Simulation summary

| Crystal | Symmetry | Functional | Electron effective mass [mₑ] |
|---|---|---|---|
| C2H3ON5 | #11 | r2SCAN+rVV10 | 4.20 |
| mercury cadmium sulfide HgCdS2 | #33 | r2SCAN+rVV10 | 0.10 |
| FrClF4 | #15 | DFT-r2SCAN | 8.30 |
| Y4N2SeS2 | #12 | DFT-r2SCAN | 1.10 |
| Li2TeS3 | #14 | DFT-r2SCAN | 0.29 |
| thulium yttrium silver telluride TmYAg2Te4 | #35 | r2SCAN+rVV10 | 0.62 |
| potassium protactinium osmium oxide K2PaOsO6 | #225 | DFT-r2SCAN | 1.10 |
| SRO | #186 | DFT-r2SCAN | 2.60 |
| CsWBr6 | R3m | r2SCAN+U+rVV10 | 2.50 |
| Fe2O4B | #26 | r2SCAN+U | 10.00 |
| rubidium potassium indium chloride Rb3K2InCl6 | #12 | r2SCAN+rVV10 | 0.86 |
| thallium lead magnesium oxide Tl2PbMgO6 | #146 | DFT-r2SCAN | 0.15 |
| PrB3O6 | C2/c | DFT-r2SCAN | 2.40 |
| cesium indium vanadium iodide Cs2InVI6 | #12 | r2SCAN+U+rVV10 | 3.10 |
| C10H13BrO2 | #4 | r2SCAN+rVV10 | 24.00 |
| Tc2Br3F3 | #13 | r2SCAN+rVV10 | 37.00 |
| Ag2MnSnCl6 | R-3 | r2SCAN+U+rVV10 | 0.78 |
| potassium sodium gallium antimonide K2NaGaSb2 | #72 | r2SCAN+rVV10 | 0.88 |
| W3MoTe8 | P-6m2 | r2SCAN+rVV10 | 0.67 |
| C9H12LiNO3 | #2 | r2SCAN+rVV10 | 3.50 |
| yttrium tin telluride Y2SnTe4 | #12 | r2SCAN+rVV10 | 0.34 |
| Rb3VCl7 | P4/mbm | r2SCAN+U+rVV10 | 1.90 |
| FrIO3 | R3m | DFT-r2SCAN | 0.75 |
| NbOTe4Cl4 | #2 | r2SCAN+rVV10 | 0.66 |
| calcium yttrium technetium oxide Ca2YTcO6 | #14 | DFT-r2SCAN | 4.90 |
| Li2EuGeSeS3 | Cm | DFT-r2SCAN | 0.48 |
| rubidium manganate | #62 | r2SCAN+U | 5.10 |
| rubidium thallium lead bromide RbTl2PbBr5 | #71 | r2SCAN+rVV10 | 0.35 |
| Sr3O6P | #36 | DFT-r2SCAN | 3.90 |
| magnesium scandium gallium oxide MgScGaO4 | #74 | DFT-r2SCAN | 0.46 |
| V2(PO4)3 | P-1 | r2SCAN+U | 8.90 |
| ZnSr2SbAs | #36 | r2SCAN+rVV10 | 0.63 |